Calculated properties

| crystal | symmetry | case | method | remark | density of states within about 0.4 eV of the Fermi level [states/eV per atom] |
|---|---|---|---|---|---|
| GeSi3C3Sn | P3m1 | neutral H_i defect, 48 atoms/cell | HSE06 | doubtful: the cells may differ in a second way, such as a distortion that only some of them made, so their differences needn't come from the stated change | 0.085 |